Ag2Cu2Al (space group R3m), (11-20) facet, 8.4 Å thin film / PBE / E_vac − EF 4.26 eV
ordered W0.5Mo0.5O3 (space group Pm) / rVV10 / G_Hill 48.61 GPa / E_VRH 116.7 GPa
SiC7 (space group P-42m), neutral H interstitial (H(i)), 32-atom supercell at +0.8% (001) epitaxial strain / HSE06 / theoretical electronic gap between occupied and empty levels 1.490 eV / total magnetization of the cell 0.998 μ_B / highest spin magnetic moment among all atomic sites 0.354 μ_B
ordered Sn0.5Ge0.5SSe (space group P2/m), two-dimensional (2D) nanosheet, 3L / HSE03 / electron affinity χ 5.45 eV